Formula, Case, Functional, Remark, "Lowest segregation energy, referenced to a substitutional site in bulk TiSi₂ (negative values favour segregation) [eV]"
S substituting for Si at the (131) twin boundary in C54 TiSi2, "one solute atom per 0.73 nm², with a the shortest axis and c the longest", r2SCAN, not checked against measurements, -0.26